Computed values

At the DFT-r2SCAN level, Ga6 Ir5 Ni1 in P2/m, monoclinic shows a nearest neighbours (Ir–Ga) of 2.59 Å and a nearest neighbours (Ni–Ga) of 2.59 Å.